Calculated properties

C at the Σ13 (320)[001] symmetric tilt grain boundary in fcc Cu, interstitial, 1.45 solute atoms per nm² / r2SCAN / d<sub>min</sub>(C-Cu) 1.95 Å / C solute Bader net charge -0.98 e / expansion normal to the boundary relative to the clean boundary 0.06 Å